Calculated properties

Calculations on Sr(SCN)2 (C2/c) with r²SCAN yield a high-frequency dielectric constant ε∞ (r2SCAN) of 3.25.
With r²SCAN, we obtain for Ca2Sn3O8 (calcium tin oxide) (C2/m) a high-frequency dielectric constant ε∞ (r2SCAN) of 3.44.
Calculations on Cu3NbO4 (copper niobium oxide) (Cmmm) with r²SCAN yield a high-frequency dielectric constant ε∞ (r2SCAN) of 7.21.
With r²SCAN, we obtain for scheelite-type BaWO4 (I41/a) a high-frequency dielectric constant ε∞ (r2SCAN) of 3.27.